Simulation summary

[HSE06] ordered CaHf0.25Zr0.75Te3 (P-1) (remark: doubtful: it includes the strain energy of another functional's geometry): energy relative to the composition-weighted average of CaHfTe3 and CaZrTe3 in their Pnma forms = -0.125 meV/atom